{"formula": "the gas-phase dissociative electron attachment e⁻ + 1,4-C6H4(NH2)2 → C6H6N (SMILES Nc1cc[c]cc1) + NH2⁻", "case": "parent molecule: 1,4-diaminobenzene", "xc": "ωB97M-V//ωB97X-D3(BJ)", "remark": "not checked against measurements", "thermochemical threshold E_th(0 K) [eV]": 3.79}
{"formula": "I⁻ production by DEA to gas-phase InFI with InF as the neutral fragment", "xc": "r2SCAN-D4//ωB97X-D3(BJ)", "remark": "not checked against measurements", "thermochemical threshold E_th(0 K) [eV]": -2.06}
{"formula": "gas-phase dissociative ionization e⁻ + Ir(allyl)(CO) → Ir(CO) + allyl⁺ + 2 e⁻", "xc": "CCSD(T)//ωB97X-D3(BJ)", "remark": "not checked against measurements", "thermochemical threshold E_th(0 K) [eV]": 11.11}
{"formula": "dissociative attachment of a free electron to CI2 (gas phase, products CI⁻ and I)", "xc": "ωB97M-V//ωB97X-D3(BJ)", "remark": "not checked against measurements", "thermochemical threshold E_th(0 K) [eV]": 0.24}
{"formula": "gas-phase ion-pair formation e⁻ + Ni(vtms)(CO)2 → Ni(CO)2⁻ + SiMe3(vinyl)⁺ + e⁻", "case": "vtms: vinyltrimethylsilane", "xc": "PBE0-D3(BJ)//ωB97X-D3(BJ)", "remark": "not checked against measurements; the double hybrid and the other functionals disagree", "thermochemical threshold E_th(0 K) [eV]": 9.80}
{"formula": "the gas-phase dissociative ionization e⁻ + Al(O2CH) → Al + O2CH⁺ (rearranged) + 2 e⁻", "xc": "B2GP-PLYP-D3(BJ)//ωB97X-D3(BJ)", "remark": "not checked against measurements", "thermochemical threshold E_th(0 K) [eV]": 12.84}
{"formula": "gas-phase dissociative ionization e⁻ + GeH3(OtBu) → GeH2(OtBu)⁺ + H + 2 e⁻", "xc": "ωB97M-V//ωB97X-D3(BJ)", "remark": "not checked against measurements", "thermochemical threshold E_th(0 K) [eV]": 10.40}
{"formula": "dissociative (e,2e) reaction of gas-phase HCHO leading to neutral HCO and the H⁺ ion", "xc": "ωB97M-V//ωB97X-D3(BJ)", "remark": "not checked against measurements", "thermochemical threshold E_th(0 K) [eV]": 17.16}
{"formula": "gas-phase dissociative electron attachment e⁻ + SnHEt → SnEt⁻ + H", "xc": "PBE0-D3(BJ)//ωB97X-D3(BJ)", "remark": "not checked against measurements", "thermochemical threshold E_th(0 K) [eV]": 1.52}
{"formula": "gas-phase dissociative ionization e⁻ + ZrMeCl3 → ZrMeCl2 + Cl⁺ + 2 e⁻", "xc": "CCSD(T)//ωB97X-D3(BJ)", "remark": "not checked against measurements", "thermochemical threshold E_th(0 K) [eV]": 18.02}
{"formula": "gas-phase dissociative ionization e⁻ + Ni(CO)(CNMe) → Ni(CO)⁺ + CNMe + 2 e⁻", "case": "CNMe: methyl isocyanide", "xc": "CCSD(T)//ωB97X-D3(BJ)", "remark": "not checked against measurements; some of this molecule's thresholds have a large triples correction", "thermochemical threshold E_th(0 K) [eV]": 9.95}
{"formula": "the gas-phase dissociative electron attachment e⁻ + MnO3Cl → MnO2Cl⁻ + O", "xc": "ωB97M-V//ωB97X-D3(BJ)", "remark": "not checked against measurements; unsure, as CCSD(T) disagrees; the double hybrid and the other functionals disagree; a ground state's spin is unsure", "thermochemical threshold E_th(0 K) [eV]": -1.14}
{"formula": "gas-phase dissociative ionization e⁻ + Ti(NEtMe)4 → Ti(NEtMe)3⁺ (rearranged) + NEtMe + 2 e⁻", "xc": "ωB97M-V//ωB97X-D3(BJ)", "remark": "not checked against measurements", "thermochemical threshold E_th(0 K) [eV]": 8.66}
{"formula": "gas-phase ion-pair formation e⁻ + In(allyl)Me2 → InMe2⁺ + allyl⁻ + e⁻", "xc": "r2SCAN-D4//ωB97X-D3(BJ)", "remark": "not checked against measurements", "thermochemical threshold E_th(0 K) [eV]": 7.35}
{"formula": "the gas-phase dissociative ionization e⁻ + guan → (CH3)2CHNC(N(CH3)2)NC(CH3)2⁺ + H + 2 e⁻", "case": "parent molecule: the neutral radical of the N,N'-diisopropyl-2-dimethylamidoguanidinato ligand", "xc": "ωB97M-V//ωB97X-D3(BJ)", "remark": "not checked against measurements", "thermochemical threshold E_th(0 K) [eV]": 8.31}
{"formula": "gas-phase dissociative electron attachment e⁻ + MoCl3(NEt2) → MoCl3 + NEt2⁻", "xc": "B2GP-PLYP-D3(BJ)//ωB97X-D3(BJ)", "remark": "not checked against measurements", "thermochemical threshold E_th(0 K) [eV]": 2.50}